Simulation summary

Sr2NiSi2 in C2/m; r2SCAN meta-GGA; interband ε2 (3 eV): 8.0; interband ε2 (5 eV): 6.3
PtRh$_{4}$Y$_{5}$ in P4/mmm; r2SCAN meta-GGA; interband ε2 (3 eV): 8.3; interband ε2 (5 eV): 8.8